Simulation summary

SiO2 on 4H-SiC(1-100), Si atom (bonded to 3 O at 1.59 to 1.91 Å and 1 C at 1.87 Å; 2.7 Å from the defect's centre; 0.7 Å into the amorphous SiO2 from the interface) at an O vacancy (charge +2; 0.3 Å into the amorphous SiO2 from the interface) in a stack
functional: HSE06 ΔSCF
remark: atoms' shifts narrowly missed their lab check; one small model of the interface; the frozen core made Si's shifts 12% too large in test molecules; includes this model's interface dipole
Si 2p core-level shift relative to the mean binding energy inside defect-free 4H-SiC: 3.52 eV

SiO$_2$-on-Si$_3$N$_4$ structure, Si atom (bonded to 3 N at 1.75 to 1.79 Å and 1 Si at 2.43 Å; 1.5 Å from the defect's centre; 0.5 Å into the amorphous Si3N4 from the interface) at an O vacancy (charge 0; 0.3 Å into the amorphous Si3N4 from the interface) in a stack
functional: HSE06 ΔSCF
remark: atoms' shifts narrowly missed their lab check; one small model of the interface; the frozen core made Si's shifts 12% too large in test molecules
Si 2p core-level shift (CLS) referenced to the same atom in the defect-free cell: -0.57 eV

HfO2/SiO2 on Si(001), Si atom (bonded to 1 O at 1.62 Å and 3 Si at 2.33 to 2.35 Å; bonded to the added O; 2.8 Å into the Si from the Si/SiO2 interface at the channel's upper face) at interstitial O (charge 0; 3.5 Å into the Si from the Si/SiO2 interface at the channel's upper face) in a stack
functional: HSE06 ΔSCF
remark: atoms' shifts narrowly missed their lab check; one small model of the interface; the frozen core made Si's shifts 12% too large in test molecules
Si 2p CLS vs. the average BE inside defect-free Si: 0.79 eV

Si$_4$O$_5$N$_2$/Si(001) interface, Si atom (bonded to 2 O at 1.66 to 1.75 Å, 1 N at 1.72 Å and 1 Si at 2.58 Å; 1.8 Å from the defect's centre; 1.3 Å into the amorphous Si4O5N2 from the interface) at an N vacancy (charge +1; 0.4 Å into the amorphous Si4O5N2 from the interface) in a stack
functional: HSE06 ΔSCF
remark: atoms' shifts narrowly missed their lab check; one small model of the interface; atoms move off their sites; the frozen core made Si's shifts 12% too large in test molecules; includes this model's interface dipole
Si 2p CLS vs. the average BE inside defect-free Si: 3.62 eV

pseudomorphic Si0.5Ge0.5 on Si(001), Si atom (bonded to 2 Si at 2.34 to 2.35 Å and 2 Ge at 2.38 to 2.44 Å; 3.9 Å from the defect's centre; 4.9 Å into the Si0.5Ge0.5 from the interface) at a Si vacancy (charge -2; 7.7 Å into the Si0.5Ge0.5 from the interface) in a stack
functional: PBEsol ΔSCF on HSE06 geometries
remark: atoms' shifts narrowly missed their lab check; one small model of the interface; not converged with the cell's size; the frozen core made Si's shifts 12% too large in test molecules
Si 2p XPS peak shift towards higher binding energy from the mean peak position inside defect-free Si$_{0.5}$Ge$_{0.5}$: -0.63 eV
Si 2p binding energy shift due to initial-state effects, relative to the line averaged over the Si$_{0.5}$Ge$_{0.5}$ interior before the defect is introduced: -0.55 eV
screening part of ΔBE(Si 2p) vs. avg. BE inside defect-free Si$_{0.5}$Ge$_{0.5}$: -0.08 eV

SiO2 on Si0.75Ge0.25(110) strained to Si, Si atom (bonded to 1 F at 1.58 Å and 3 O at 1.60 to 1.61 Å; bonded to the added F; 5.9 Å into the amorphous SiO2 from the interface) at an O dangling bond (backed by one Si) with F in place of the O (charge 0; 5.8 Å into the amorphous SiO2 from the interface) in a stack
functional: HSE06 ΔSCF
remark: atoms' shifts narrowly missed their lab check; one small model of the interface; the frozen core made Si's shifts 12% too large in test molecules
Si 2p core-level shift (CLS) referenced to the same atom in the defect-free cell: 0.52 eV

Si, pair made of oxygen in an interstitial position and a substitutional selenium atom, charge 0, atom: Si with 1 O at 1.61 Å, 2 Si at 2.32 Å and 1 Se at 2.43 Å, 1.6 Å from the defect
functional: r2SCAN ΔSCF
remark: such values missed their lab check; one k-point can split like atoms by about 0.3 eV; the frozen core may make Si's shifts 10 to 20% too large; less sure, as charge may have moved towards the hole
Si 2p binding energy shift with respect to the pristine bulk: 1.10 eV
final-state contribution to the Si 2p core-level shift relative to the perfect crystal: -0.04 eV

SiO2 on Si(110), Si atom (bonded to 1 H at 1.48 Å, 1 O at 1.77 Å and 2 Si at 2.29 to 2.30 Å; bonded to the added H; 1.0 Å into the Si from the interface) at interstitial H (charge +1; 0.1 Å into the amorphous SiO2 from the interface) in a stack
functional: PBEsol ΔSCF on HSE06 geometries
remark: atoms' shifts narrowly missed their lab check; one small model of the interface; the frozen core made Si's shifts 12% too large in test molecules
Si 2p core-level shift (CLS) referenced to the same atom in the defect-free cell: 0.79 eV
Si 2p ΔBE, initial-state part (with defect minus without, same atom): 0.70 eV
final-state contribution to the Si 2p core-level shift relative to the same atom without the defect: 0.09 eV